Calculated properties

GeSn7 (P-43m), +1.6% strain along the [110] axis, no transverse cell relaxation | PET-OMat-S (machine-learned potential) | energy relative to the unstrained structure 1.723 meV atom⁻¹ | uniaxial stress (tension positive) 0.997 GPa
CuPt-ordered Ga2PAs (R3m), -0.75% biaxial strain in the (11-20) plane | DFT (PBE) | energy relative to the unstrained structure 1.277 meV atom⁻¹ | mean in-plane normal stress in the tension-positive convention -1.174 GPa
Zn2MgO3 (P3m1), biaxial ε_∥ = -4.5%, (10-10) plane | MACE-MPA-0+D3(BJ) (machine-learned potential) | energy relative to the unstrained structure 25.17 meV atom⁻¹ | mean in-plane normal stress in the tension-positive convention -7.176 GPa
AlGa2PAs2 (I-4m2), biaxial ε_∥ = +2%, (001) plane | GFN1-xTB (tight binding) | energy relative to the unstrained structure 4.629 meV atom⁻¹ | mean in-plane normal stress in the tension-positive convention 1.568 GPa
marcasite-type ruthenium diantimonide, biaxial ε_∥ = +2.4%, (001) plane | vdW-DF-C09 | energy relative to the unstrained structure 24.14 meV atom⁻¹ | mean in-plane normal stress in the tension-positive convention 7.069 GPa
tantalum(V) oxide (Pmmn), under biaxial strain of +2.25% in the (001) plane, other dimensions fixed | DFT (PBEsol) | energy relative to the unstrained structure 23.30 meV atom⁻¹ | mean in-plane normal stress in the tension-positive convention 11.49 GPa
Ge2STe (R3m), under biaxial strain of +1.5% in the (10-10) plane, other dimensions fixed | DFT (PBE) | energy relative to the unstrained structure 2.784 meV atom⁻¹ | mean in-plane normal stress in the tension-positive convention 1.136 GPa
lithium niobate-type zinc metagermanate, biaxial ε_∥ = +1%, (0001) plane | PET-MAD-S 1.6 (machine-learned potential) | energy relative to the unstrained structure 2.956 meV atom⁻¹ | mean in-plane normal stress in the tension-positive convention 4.907 GPa
zinc tin trioxide (C2/m), under uniaxial strain of -1% in the [010] direction | DFT (PBEsol) | energy relative to the unstrained structure 0.919 meV atom⁻¹ | uniaxial stress (tension positive) -2.256 GPa
PtSn3S8 (R-3m), biaxial ε_∥ = +0.8%, (0001) plane | vdW-DF | energy relative to the unstrained structure 0.770 meV atom⁻¹ | mean in-plane normal stress in the tension-positive convention 0.609 GPa
PdNiSi (P-62m), -1% biaxial strain in the (11-20) plane | PET-OMat-S (machine-learned potential) | energy relative to the unstrained structure 1.681 meV atom⁻¹ | mean in-plane normal stress in the tension-positive convention -2.147 GPa
ZrSn3S6Te2 (Cm), +2.4% biaxial strain in the (001) plane | PET-OMAD-S (machine-learned potential) | energy relative to the unstrained structure 5.102 meV atom⁻¹ | mean in-plane normal stress in the tension-positive convention 1.275 GPa
Mn6FeNi7 (P4/mmm), -4.5% biaxial strain in the (001) plane, other dimensions held | DFT (PBE) (remark: doubtful) | energy relative to the unstrained structure 53.93 meV atom⁻¹
CaMgTa2N4 (I-4m2), -2.25% biaxial strain in the (001) plane, other dimensions held | DFT (PBE) (remark: doubtful) | energy relative to the unstrained structure 23.44 meV atom⁻¹
rock-salt PbSe (Fm-3m), -0.8% biaxial strain in the (110) plane | PET-OMat-S (machine-learned potential) | energy relative to the unstrained structure 0.902 meV atom⁻¹ | mean in-plane normal stress in the tension-positive convention -0.621 GPa
Cs4LiAgV2O8 (Cm), +3% uniaxial strain along [100], other dimensions held | MACE-MPA-0 (machine-learned potential) | energy relative to the unstrained structure 1.524 meV atom⁻¹ | uniaxial stress (tension positive) 0.750 GPa